DFT results

Task: estimate the rev-vdW-DF2 result for CHCHCHCCH* + O* → CHCCHCHC* + OH* on Ru(10-11).
Answer: length of the breaking C-H bond in the transition state 1.39 Å, H-O bond length in the transition state (forming bond) 1.35 Å, absolute value of the transition-state imaginary frequency, frozen slab 1464 1/cm, Bader charge on the adsorbate in the transition state (net) -1.66 e and change in forward activation energy on including zero-point energy -0.11 eV